Calculated properties

Within r²SCAN+SOC, monoclinic V₂Co₄Ni₃ (C2/m, #12) is found to have a V orbital moment for magnetization along [1 0 −2] of -0.014 μ_B and a V orbital moment for magnetization along [403] of -0.014 μ_B.
Within r²SCAN+SOC, Ti4MnCo (P4/mmm) is found to have an orbital magnetic moment of manganese with spins along c of 0.005 μ_B, a μ_orb of Mn (spins ∥ a) of 0.005 μ_B and a μ_orb of Co (spins ∥ a) of 0.038 μ_B.